Simulation summary

1. Br2Cd, two-dimensional crystal, cell parameters taken from HgBr2: HSE06@PBE VBM depth below vacuum 8.06 eV
2. S3SeWZr (#156): rev-vdW-DF2 volume per atom 20.8 Å3/atom
3. Ge3PbSi2 (#156): PET-OMat-S (machine-learned potential) B0 53 GPa
4. SnZnSSe (P4/mmm), on the lattice of PbZnSSe: DFT-LDA density of electronic states g(E) within roughly 0.2 eV on either side of the Fermi level 0.236 states/eV per atom, average Fermi velocity 8.140 10⁵ m/s
5. CuGd2O4 (#139), -1.5% equibiaxial strain in (001): DFT (PBE) (remark: doubtful) density of electronic states g(E) within roughly 0.2 eV on either side of the Fermi level 0.101 states/eV per atom, degree of spin polarisation around EF 6.62 %
6. AlH2ScTe2 (#25), under 16 GPa: DFT (PBEsol) first-shell H bond distance (max.) 1.923 angstrom, volumetric change -18.17 %
7. HfSe2SnTe2, two-dimensional crystal, cell parameters taken from HfTiSe2Te2: HSEsol (remark: doubtful: this k-mesh is coarse for a metal) vacuum work function 4.95 eV
8. AsKO2 (#57): DFT (PBEsol) (remark: without LO-TO splitting) highest optical phonon frequency at Γ 824 cm-1
9. CsCl-type CsI (Pm-3m): PBEsol+D3(BJ) conduction-band effective mass 0.46 m0; vs measured: electron mass 0.96 m_e (CsCl type, polaron mass)
10. Mn3Si (#221): PET-OMat-S (machine-learned potential) lowest optical phonon frequency at Γ (imaginary shown as negative) 239.5 cm-1
11. Al5AsP4 (#119): PBE+D3 (remark: doubtful: it includes the strain energy of another functional's geometry) E_form -0.60 eV per atom
12. AgCdErY (#216): DFT (PBEsol) E_form -0.38 eV per atom